formula & case & theory & remark & result \\
\hline
Ge-for-Si substitution at one site in the top plane of the Si-terminated C49-TiSi2(021) surface & axes a < c < b & RPBE on rescaled rev-vdW-DF2 geometries & the same calculation in rev-vdW-DF2 missed its lab check on pure metals; the real surface would probably be partly covered by its own adatoms & substitution energy (Ge taken from solid Ge, Si returned to solid Si) -0.26 eV; segregation energy (from the like site 5.4 Å deep, negative if this site is favored) -0.60 eV \\
(111) face of platinum with one zirconium atom incorporated substitutionally in its first atomic layer & - & RPBE on rescaled rev-vdW-DF2 geometries & the same calculation in rev-vdW-DF2 missed its lab check on pure metals & substitution energy (Zr taken from solid Zr, Pt returned to solid Pt) -3.66 eV; segregation energy (from the like site 4.6 Å deep, negative if this site is favored) 0.62 eV \\
Rh substituting for one Ni atom 3.4 Å beneath the (100) surface of ferromagnetic Ni & - & r2SCAN+rVV10 on rescaled rev-vdW-DF2 geometries & the same calculation in rev-vdW-DF2 missed its lab check on pure metals & substitution energy (Rh taken from solid Rh, Ni returned to ferromagnetic solid Ni) 0.10 eV; segregation energy (from the like site 5.2 Å deep, negative if this site is favored) 0.03 eV \\
Rh substituting for one W atom at a depth of 4.4 Å in W(110) & - & rev-vdW-DF2 & this method missed its lab check on pure metals & substitution energy (Rh taken from solid Rh, W returned to solid W) 0.82 eV \\